[DFT (r2SCAN)] Al-doped monoclinic Hf0.5Zr0.5O2 (P21/c) with Al on 6.25% of cation sites and charge-compensating vacancies on 1.56% of O sites, clamped to the polar phase's (111) plane at -2% biaxial strain, in its own lowest orientation, one quasi-random Hf15Zr15Al2O63 cell (remark: not checked against measurements; the polar phase is strongly distorted; the monoclinic phase is strongly distorted): energy relative to the polar Pca21 film = -2.0 meV per formula unit
[DFT-LDA] antipolar Pbca-HfO2 with 3.12% of the host cations replaced by strontium and 1.56% of the oxygen sites left vacant to compensate, clamped to the polar phase's (001) plane at -3% biaxial strain, in its own lowest orientation, one quasi-random Hf31SrO63 cell (remark: not checked against measurements): energy relative to the polar Pca21 film = -91.2 meV per formula unit
[DFT (PBEsol)] Ce-doped orthorhombic Pbcn Hf0.5Zr0.5O2 with 6.25% of cation sites doped, clamped to the polar phase's (001) plane at -2% biaxial strain, in its own lowest orientation, one quasi-random Hf15Zr15Ce2O64 cell (remark: not checked against measurements): energy relative to the polar Pca21 film = 51.6 meV per formula unit
[DFT-LDA] antipolar orthorhombic (Pbca) Hf0.5Zr0.5O2 with Mg on 3.12% of the cation sites and compensating vacancies on 1.56% of the O sites, clamped to the polar phase's (001) plane at +2% biaxial strain, in its own lowest orientation, one quasi-random Zr16Hf15MgO63 cell (remark: not checked against measurements): energy relative to the polar Pca21 film = -24.8 meV per formula unit
[r2SCAN+rVV10] antipolar Pbca-Hf0.5Zr0.5O2 with 6.25% of the host cations replaced by lanthanum and 1.56% of the oxygen sites left vacant to compensate, clamped to the polar phase's (111) plane at -1% biaxial strain, in its own lowest orientation, one quasi-random Hf15Zr15La2O63 cell (remark: not checked against measurements): energy relative to the polar Pca21 film = -9.0 meV per formula unit
[r2SCAN+rVV10] monoclinic P21/c HfO2, clamped to the polar phase's (011) plane at +3% biaxial strain, in its own lowest orientation (remark: not checked against measurements): energy relative to the polar Pca21 film = -17.4 meV per formula unit
[DFT (r2SCAN)] antipolar orthorhombic Pbca Hf0.5Zr0.5O2, clamped to the polar phase's (001) plane at +2% biaxial strain, in its own lowest orientation, one quasi-random Hf16Zr16O64 cell (remark: not checked against measurements): energy relative to the polar Pca21 film = -16.4 meV per formula unit
[r2SCAN+rVV10] Al-doped monoclinic ZrO2 (P21/c) with Al on 6.25% of cation sites and charge-compensating vacancies on 1.56% of O sites, clamped to the polar phase's (001) plane at 0% biaxial strain, in its own lowest orientation, one quasi-random Zr30Al2O63 cell (remark: not checked against measurements): energy relative to the polar Pca21 film = -18.2 meV per formula unit
[r2SCAN+rVV10] antipolar orthorhombic Pbca ZrO2, clamped to the polar phase's (001) plane at -1% biaxial strain, in its own lowest orientation (remark: not checked against measurements): energy relative to the polar Pca21 film = -19.5 meV per formula unit
[DFT (PBEsol)] t-phase ZrO2 (P42/nmc) with 6.25% Y (cation-site basis) and 1.56% compensating O vacancies (O-site basis), clamped to the polar phase's (111) plane at -1% biaxial strain, in its own lowest orientation, one quasi-random Zr30Y2O63 cell (remark: the same calculation in r2SCAN+rVV10 missed its lab check): energy relative to the polar Pca21 film = -4.8 meV per formula unit
[HSE06 on r2SCAN+rVV10 geometries] antipolar Pbca-HfO2 with 3.12% of the host cations replaced by calcium and 1.56% of the oxygen sites left vacant to compensate, clamped to the polar phase's (111) plane at +1% biaxial strain, in its own lowest orientation, one quasi-random Hf31CaO63 cell (remark: not checked against measurements): energy relative to the polar Pca21 film = -8.3 meV per formula unit
[DFT (r2SCAN)] antipolar o-ZrO2 (Pbca) with Ce substituted at 6.25% of the cation sites, clamped to the polar phase's (111) plane at -2% biaxial strain, in its own lowest orientation, one quasi-random Zr30Ce2O64 cell (remark: not checked against measurements): energy relative to the polar Pca21 film = -8.3 meV per formula unit